crystal & symmetry & system & method & remark & result \\
\hline
trigonal HfTi2Te6 (hafnium titanium telluride) & #162 & under biaxial strain of -2.4% in the (0001) plane & rev-vdW-DF2 & doubtful: the average over energy may be far from the value at the Fermi level itself, and can even change the other way & electronic density of states near the Fermi level (within about 0.2 eV) 0.504 states/eV per atom \\
Mn2Fe5Ni & Imm2 & - & PBEsol & - & electronic density of states near the Fermi level (within about 0.2 eV) 1.168 states/eV per atom; spin polarisation near the Fermi level 4.84 %; highest spin magnetic moment among all atomic sites 1.649 Bohr magnetons \\
monoclinic Ga2Al2N3P & #8 & uniaxial strain ∥ [001]: +1% & r2SCAN & - & electronic density of states near the Fermi level (within about 0.2 eV) 0.018 states/eV per atom; E_strained − E_unstrained 0.826 meV/atom; uniaxial stress σ (positive in tension) 2.118 GPa \\
tetragonal intermetallic TaCo2Ni & #119 & under +4.5% shear between [100] and [001] & HISS & - & electronic density of states near the Fermi level (within about 0.2 eV) 0.303 states/eV per atom; spin polarisation near the Fermi level -24.38 %; highest spin magnetic moment among all atomic sites 2.208 Bohr magnetons \\
tetragonal intermetallic LuPdSn2 & #129 & - & PBEsol & - & electronic density of states near the Fermi level (within about 0.2 eV) 0.513 states/eV per atom \\
rhombohedral GaB4P5 & #160 & - & PBEsol & - & electronic density of states near the Fermi level (within about 0.2 eV) 0.106 states/eV per atom \\
Hf2Mo3N4 & P-3m1 & - & r²SCAN-L & - & electronic density of states near the Fermi level (within about 0.2 eV) 0.458 states/eV per atom \\
tetragonal Pt2Si & - & - & LDA (VWN) & - & electronic density of states near the Fermi level (within about 0.2 eV) 0.252 states/eV per atom; mean Fermi speed 10.44 10⁵ m/s \\
tetragonal intermetallic Sc2Rh4ZnAl & #123 & - & rev-vdW-DF2 & - & electronic density of states near the Fermi level (within about 0.2 eV) 0.329 states/eV per atom \\
trigonal HfNbS3Te & #156 & uniaxial strain ∥ [1-100]: -0.75% & revTPSS & doubtful & electronic density of states near the Fermi level (within about 0.2 eV) 0.557 states/eV per atom \\
monoclinic Ti3Te4 (titanium telluride) & #12 & lattice fixed to that of Ga3Te4 & BEEF-vdW & - & electronic density of states near the Fermi level (within about 0.2 eV) 0.779 states/eV per atom; spin polarisation near the Fermi level 93.66 %; highest spin magnetic moment among all atomic sites 1.321 Bohr magnetons \\
MgZrBi & P4/nmm & - & PBEsol & - & electronic density of states near the Fermi level (within about 0.2 eV) 0.302 states/eV per atom; polycrystalline shear modulus in the Voigt-Reuss-Hill approximation 33.94 GPa; Hill Young's modulus EH 87.17 GPa; elastic tensor component C11 104.6 GPa; elastic tensor component C12 54.75 GPa; elastic tensor component C13 36.94 GPa \\